First-principles data

When ordered In0.25Ga0.75Sb (space group Amm2) is calculated with DFT-PBEsol, the enthalpy of formation is -0.09 eV/atom.
When Sb4O3S3 (space group C2) is calculated with PBE+D3, the enthalpy of formation is -0.62 eV/atom.